abstraction reaction ScBr3 + SiCl3 → ScBr2 + SiBrCl3 in the gas phase / ωB97X-D3(BJ) / reacting Sc-Br bond length in reactant 1 2.41 Å / MBO(Sc–Br) for the reacting bond in the first reactant 1.12 / Sc partial charge in the first reactant (Hirshfeld scheme) 0.59 e